Computed values

PBEsol predicts that neutral Sn on the S site in a sheet of HfSnS2Se2 (36-atom cell) has a density of states within about 0.4 eV of the Fermi level of 0.120 states/eV per atom.
PBEsol predicts that SrHfBi2Sb4 (P4/mmm) has a density of states within about 0.4 eV of the Fermi level of 0.611 states/eV per atom.
PBE predicts that Zn on the Co site (site 2 of 3) in Cu3Co3S4Se2 (P3m1) (1 in 9) has a density of states within about 0.4 eV of the Fermi level of 0.676 states/eV per atom, a spin polarisation near the Fermi level of -9.30 %, a net spin moment of the cell of 4.289 μB and a largest spin moment on one atom of 0.925 μB.
PBEsol predicts that TiVSiGe (Pmm2) has a density of states within about 0.4 eV of the Fermi level of 0.686 states/eV per atom.
r2SCAN+D3(BJ)-ATM+SOC predicts that neutral Ti on the Ta site in TiNb2TaC4 (P2/m) (32-atom cell) has a density of states within about 0.4 eV of the Fermi level of 0.321 states/eV per atom.
PBE gives Al3In (Pm-3m) a density of states within about 0.4 eV of the Fermi level of 0.448 states/eV per atom and an energy of mixing from Al and In in the Fm-3m structure of 167.3 meV/atom.
LDA predicts that Pb on the Al site in Pt2CuAl (P4/mmm) (1 in 8) has a density of states within about 0.4 eV of the Fermi level of 0.211 states/eV per atom.
SCAN gives Ti2HfCN2 (P-3m1) a density of states within about 0.4 eV of the Fermi level of 0.305 states/eV per atom.